Q: What does LAK give for interstitial O in an amorphous Al2O3 stack with Mo(110) electrodes on both sides and 6.2 extra O per nm² (distance 6.2 Å to the electrode's outermost atomic plane, interface 1, in the a-Al2O3 layer, 8.9×10¹³ cm⁻²) (remark: one site in one model)?
A: The q at E_F of the electrode is -2 e, the defect-to-electrode electron transfer (Bader charge analysis) is -0.90 and the net atomic charge of O from Bader analysis is -1.73 e.

Q: What does ωB97X-D3(BJ) give for gaseous FeOF2⁺ (quartet, cation of: difluorooxoiron) (remark: a ground state's spin is unsure)?
A: The ω_harm (mode 1 of 6, numbered by increasing wavenumber) is 142 cm⁻¹, the ω_harm (mode 2 of 6, numbered by increasing wavenumber) is 181 cm⁻¹, the ω_harm (mode 3 of 6, numbered by increasing wavenumber) is 235 cm⁻¹, the ω_harm (mode 4 of 6, numbered by increasing wavenumber) is 639 cm⁻¹, the ω_harm (mode 5 of 6, numbered by increasing wavenumber) is 786 cm⁻¹ and the ω_harm (mode 6 of 6, numbered by increasing wavenumber) is 916 cm⁻¹.

Q: What does optB88-vdW//rev-vdW-DF2 give for Si3H8* → SiH3SiHSiH3* + H* on the Si-terminated Mo3Si(110) surface (remark: not checked against measurements; an adsorbate has partly split)?
A: The energy change of the surface reaction, each species adsorbed on its own is -0.10 eV.

Q: What does binary-encounter-Bethe (BEB) theory on Hartree-Fock orbitals with an ωB97M-V threshold give for gaseous Mo(C6H6)(CO) (name: (benzene)(carbonyl)molybdenum) (remark: not checked against measurements; Hartree-Fock's electronic state may differ from DFT's)?
A: The ⟨σ_ion v⟩ for Maxwellian electrons at kT_e = 2 eV is 2.4e-15 m³/s, the ⟨σ_ion v⟩ for Maxwellian electrons at kT_e = 3 eV is 1.1e-14 m³/s, the ⟨σ_ion v⟩ for Maxwellian electrons at kT_e = 5 eV is 4.7e-14 m³/s and the ⟨σ_ion v⟩ for Maxwellian electrons at kT_e = 10 eV is 1.9e-13 m³/s.

Task: estimate the HSE06 result for CdPd2Ca2 in Immm, no. 71 (structure optimized with r2SCAN, axes chosen so that c > b > a).
Answer: G/A (ballistic) across (111) 0.582 ×10¹⁵ S/m²

Task: estimate the B3LYP-D4/C-PCM result for the second transition state for Si–N bond breaking in aqueous silicon nitride etching by H2O with the aid of H3PO4 (cluster model Si(OH)3-NHSi(OH)3) (3 further explicit waters, etchant at 1 mol/L, associative path; at this point: Si-N breaks and H transfer) (remark: a structure keeps a stray imaginary mode).
Answer: r(Si–N_leaving) 2.482 angstrom and magnitude of the imaginary frequency ν‡ 157 cm⁻¹

Task: estimate the r²SCAN+rVV10 result for the reaction Pt(MeCp)Me3 → C9H15Pt* + H* (dissociative adsorption) on Ir(111) surface, no adsorbates or surface termination groups (periodic surface cell, 1.02 nm²).
Answer: ZPE(TS) − ZPE(adsorbed state) -0.15 eV, zero-point energy correction to the transition-state energy relative to the separated reactants -0.15 eV, zero-point energy correction to the adsorption energy before reaction -0.01 eV and zero-point correction to ΔE_rxn, from the separated reactants to the product -0.15 eV

Task: estimate the RPBE//rev-vdW-DF2 result for adsorbed CH4 on NiAl(110) (mixed Al/Ni termination, Al precoverage 12.8 nm⁻²) (cell cross-section 0.94 nm^2) (remark: the same calculation in rev-vdW-DF2 missed its lab check on clean surfaces).
Answer: adsorption energy (negative values indicate binding) 0.04 eV and change in adsorption energy relative to the clean surface (positive = weaker binding) -0.01 eV

Task: estimate the RPBE//r²SCAN+rVV10 result for the reaction triazole → C2H2N3* + H* (by N-H scission, on the surface's metal atoms; triazole = 1,2,4-triazole) on clean (100)-oriented TiN surface (simulation cell cross-section 1.16 nm²) (remark: r2SCAN+rVV10 missed its lab check on barriers; its electronic state is in doubt).
Answer: activation barrier from the adsorbed state 1.19 eV

Task: estimate the RPBE ΔSCF on r²SCAN+rVV10 geometries result for a Cl atom (bonded to Si, and to Ru of the surface) of intact adsorbed SiMe3Cl on RuAl(110) (clean surface) (coverage = 1.00/nm2) (remark: not checked against measurements; at best metastable, as a reacted form is lower).
Answer: core-level Cl 2p3/2 binding-energy shift (relative to Cl bonded to Si in gaseous SiMe3Cl, after adding the adsorbate-free surface's work function) -0.77 eV

Task: estimate the B2GP-PLYP-D3(BJ)//ωB97X-D3(BJ) result for the gas-phase dissociative electron attachment e⁻ + SnBr → Sn⁻ + Br (remark: not checked against measurements).
Answer: thermodynamic energy threshold E_thr at 0 K 2.26 eV

Q: What does PBEsol on r²SCAN geometries give for amorphous Al2O3 with one added Cd atom (charge state +2, E_F at midgap, averaged over the lowest-energy site of each cell) (remark: not checked against measurements; a learned potential made the glass)?
A: The E_sol (ref. bulk Cd) is 1.21 eV and the incorporation energy relative to an isolated Cd atom is 0.02 eV.

Q: What does transition-state theory on optB88-vdW//r²SCAN+rVV10 give for bis(ethylcyclopentadienyl)ruthenium adsorbed on a full inhibitor layer of methanethiol (bound by MeSH → CH3S* + ½ H2; 6.3 per nm²), less one molecule per cell, on bare Ru(0001) (1.57 nm² cell, gas at 10 Pa) (remark: not checked against measurements; with estimated vibrations)?
A: The log10 of the equilibrium fractional coverage of the molecular (non-dissociated) precursor state at 250 °C, ignoring its reactions is -6.2.

Q: What does DD-PBE0 on HSE06 geometries give for the Re_i defect in diamond cubic Si (charge 0, spin 1/2, about D2 symmetry, nucleus: Si with 4 Si at 2.36 Å, 6.08 Å from the atom with the most spin, mean of 8 alike) (remark: sensitive to the k-mesh)?
A: The Voronoi atomic spin population ρ is 0.006 electrons.

Q: What does HSE06 on r²SCAN geometries give for an In atom (bonded to 5 O at 2.09 to 2.17 Å) in amorphous In-Ga oxide (In:Ga = 1:1) (defect-free, quenched sample 1) (remark: such values missed their lab check, which had only other elements; a learned potential made the glass)?
A: The ¹¹⁵In NQCC (C_Q) is 280 MHz.

Task: estimate the transition-state theory on r²SCAN-D4//PBE0-D3(BJ) result for the gas-phase reaction InH2(CF3) → InH + CHF3 (remark: not checked against measurements).
Answer: log10(k∞/s⁻¹) at 200 °C -8.1, log10(k∞/s⁻¹) at 300 °C -4.3 and log10(k∞/s⁻¹) at 400 °C -1.7